compound & system & functional & remark & stable charge q for EF at the VBM of orthorhombic Hf0.5Zr0.5O2 [e] & thermodynamically stable charge state at EF = E_CBM of orthorhombic Hf0.5Zr0.5O2 [e] \\
\hline
missing oxygen atom near the interface of o-Hf0.5Zr0.5O2(100) on a-SiO2 & 5.8 Å deep in the a-SiO2 layer measured from interface 2, bonded to 2 Si & TASK & one site in one model; shallow levels aren't counted & 2 & 0.00 \\